DFT results

AlGaAs$_2$ (space group Cm, No. 8), R3m order by DFT (PBE) => mean atomic volume 24 Å³/atom
SnGe$_2$O$_6$ (space group C2, No. 5), -2% biaxial strain in the (010) plane by DFT (PBEsol) => length of lattice vector a 8.914 Å, lattice constant b 4.996 Å, c 5.762 Å, ρ 4.659 g/cm³, longest O–neighbour distance in the first coordination sphere 1.950 Å, strain perpendicular to the (010) plane 1.204 %